Computed values

second intermediate in the aqueous cleavage of the Mo-O bond of the MoO3 model cluster MoO2(OH)-OMoO2OH by H2O2 with no O-O bond scission, 3 further explicit waters, etchant at 1 mol/L, a path on which the metal first binds the new group; at this point: with the bond whole and a new group other than water on the metal by ωB97M-V/SMD//B3LYP-D4 => Wiberg index of the scissile Mo–O bond to the leaving group 0.65, IAO charge on the central Mo atom 1.90 e, charge of the departing O atom in the intrinsic atomic orbital basis -0.81 e